Computed values

crystal & symmetry & system & functional & remark & result & measured \\
\hline
Mg$_{3}$Sn$_{3}$S$_{2}$Se$_{4}$ & P$\bar{3}$m1, no. 164 & - & PET-OMAD-S (machine-learned potential) & - & VRH shear modulus G 31.65 GPa; Hill-averaged Young's modulus 80.68 GPa; elastic modulus C$_{11}$ 87.82 GPa; elastic modulus C$_{12}$ 35.58 GPa; elastic modulus C$_{13}$ 46.99 GPa; elastic modulus C$_{33}$ 109.4 GPa & - \\
InAlP$_{2}$ & I$\bar{4}$2d, no. 122 & -1.5% biaxial strain in the (001) plane & HSE06 & - & theoretical bandgap energy 2.39 eV & Al0.5In0.5P (alloy, F-43m): smallest direct gap = 2.61 eV (film, 6e+17 carriers per cm³, p-type cladding layer in laser structure, photoreflectance) \\
SrZrSO$_{6}$ & P312, no. 149 & +2.4% shear strain between [11-20] and [0001] & r2SCAN & - & lowest zone-center optical phonon frequency (negative if imaginary) 51.88 cm-1; mean high-frequency relative permittivity 3.475; directionally averaged long-wavelength refractive index 1.864 & - \\
NbSe (niobium monoselenide) & P$\bar{6}$m2, no. 187 & - & WC & - & electronic DOS in a window of about ±0.4 eV centered on the Fermi energy 0.704 states/eV per atom & - \\
Cr$_{7}$Ir & I4/mmm, no. 139 & - & PET-OMat-S (machine-learned potential) & - & elastic modulus C$_{44}$ 103.5 GPa; ν$_{H}$ 0.287; polycrystalline P-wave velocity 5.993 km/s; polycrystalline shear wave velocity 3.274 km/s; Θ$_{D}$ (elastic) 474.6 K & - \\
Sc2HfVO & P4/mmm & - & PBEsol+DMFT & not the ground state & theoretical bandgap energy 0.00 eV & - \\
RhPt & P4/mmm, no. 123 & - & PBEsol & - & theoretical bandgap energy 0.00 eV & - \\
CdPtSn$_{2}$O$_{6}$ & Cmmm, no. 65 & +1.5% uniaxial strain along [001] & r2SCAN & - & average volume per atom 12.7 Å3/atom & - \\